DFT results

We ran Stillinger-Weber (force field) on Cd2HgZnS4 in R3m (+1% uniaxial strain along [1-100]) and found that its min. optical phonon freq. at Γ (imag. as negative) is 47.89 cm^-1.
We ran DFT (r2SCAN) on CaTiZnGa in F-43m and found that its N(E) within ~0.2 eV of E$_{F}$ is 0.632 states/eV per atom, its average Fermi velocity is 2.570 10⁵ m/s, its spin polarization P close to the Fermi level is 56.98 %, its largest local spin magnetic moment μ$_{spin}$ is 1.135 μ_B, its orientationally averaged unscreened plasma frequency is 3.084 eV and its direction-averaged ρλ is 31.65 10⁻¹⁶ Ω m².
We ran hybrid DFT (HSE06) on V$_{3}$Au$_{5}$ in Amm2 and found that its total magnetic moment per atom is 1.14 μB/atom.
We ran HSE12s+SOC on AgIr$_{7}$ in P4/mmm (-1.5% biaxial strain in the (110) plane) and found that its N(E) within ~0.2 eV of E$_{F}$ is 0.664 states/eV per atom, its energy difference ΔE with respect to the unstrained lattice is 11.02 meV per atom and its mean biaxial stress (tension positive) is -8.565 GPa.
When CoCN2 in P63/mmc is calculated with MACE-MPA-0 (machine-learned potential), the formation energy per atom is 0.26 eV atom⁻¹.
We ran rSCAN on Ru$_{2}$Cu in P-6m2 and found that its N(E) within ~0.2 eV of E$_{F}$ is 0.671 states/eV per atom, its spin polarization P close to the Fermi level is 5.93 % and its largest local spin magnetic moment μ$_{spin}$ is 0.970 μ_B.
We ran mBEEF on MgPtPdSn in Pmmm and found that its formation energy per atom is -0.74 eV atom⁻¹.
When TiV$_{2}$Ru in F-43m is calculated with AM05, the volume is 13.5 Å3/atom.
We ran SevenNet-l3i5 (machine-learned potential) on MnFeCo$_{2}$Ni$_{6}$ in Pm and found that its transverse sound velocity v$_{t}$ of the polycrystalline aggregate is 3.231 km s⁻¹ and its elastic Debye temperature θ$_{D}$ is 488.6 K.
We ran EAM (force field) on D022 TaPd$_{3}$ (+3.6% uniaxial strain along [100]) and found that its energy difference ΔE with respect to the unstrained lattice is -5.932 meV per atom and its tension-positive uniaxial stress is -3.100 GPa.
When SrCdSi in P6$_{3}$/mmc is calculated with hybrid DFT (HSE06), the volume is 26.7 Å3/atom.
We ran DFT (r2SCAN) on ordered AlP$_{0.2}$As$_{0.2}$Sb$_{0.6}$ in Imm2 and found that its m$_{e}$* is 0.40 m₀.
When Hf$_{2}$TiGeO$_{8}$ in Cmmm is calculated with DFT (LDA) (remark: doubtful: it includes the strain energy of another functional's geometry), the formation energy per atom is -3.20 eV atom⁻¹.
When Na2ThSnS4 in P2/m is calculated with DFT (PBEsol), the bulk elastic modulus is 42 GPa.
We ran r2SCAN+D3(BJ) on MgCd2S3 in Cmc21 and found that its static ε$_{r}$ is 7.8.
We ran GW (G0W0@r2SCAN) on Al3PAs2 in P3m1 and found that its computed energy gap is 2.44 eV.